Simulation summary

With r2SCAN+rVV10, we obtain for the reaction [C5H7O2]* + MoOCl4 → Cl* + [C5H7O2]MoOCl3* at a full inhibitor layer of acetylacetone (enol) (bound by Hacac + OH* → C5H7O2* + H2O; 3.6 per nm²) on amorphous Al2O3 with 7.2 OH/nm² (1.11 nm² cell) (remark: not checked against measurements; a higher saddle may lie on the way; an unconfirmed saddle; one patch of a glass that a learned potential made; the slab has a lower form) a ΔE_TS (vs. separated reactants) of 2.19 eV.
With ωB97X-D3(BJ), we obtain for gaseous TiClBr3⁺ (doublet, cation of: tribromochlorotitanium) a minimum Hirshfeld atomic spin population ρ_s(Br) of 0.01 and a highest Hirshfeld-partitioned spin population at a single Br center of 0.51.
Calculations on a Zn atom (bonded to 4 O; 2.74 Å from the defect) at an O vacancy holding one H (charge +1; as H on metal; the missing O was bonded to 2 Ga and 2 Zn; nearest metals Ga at 1.7 Å, Zn at 2.5 Å, Zn at 2.7 Å, Zn at 3.4 Å and Ga at 3.6 Å) in a-Ga-Zn-O (cation ratio Ga:Zn = 1:2) with LAK on r2SCAN geometries (remark: such values missed their lab check; a learned potential made the glass; includes a lasting rearrangement of the glass) yield a ⁶⁷Zn quadrupolar coupling constant C_Q of 32.4 MHz.
With LAK on r2SCAN geometries, we obtain for an O vacancy (charge +1; the missing O was bonded to 3 Ga; nearest metals Ga at 1.8 Å, Ga at 1.8 Å, Ga at 1.9 Å, Ga at 3.4 Å and Ga at 3.5 Å) in a-Ga2O3 (remark: not checked against measurements; a learned potential made the glass; this form is never the stable one in HSE06) a standard deviation of the complete electron paramagnetic resonance line shape from hyperfine coupling to indium, gallium and hydrogen nuclei of 103.9 mT, an rms EPR linewidth ΔB_rms (whole pattern, In, Ga and H hyperfine structure, top-contributing nucleus left out) of 2.4 mT and a spin-density participation ratio normalised to a cell of about 180 atoms of 0.030.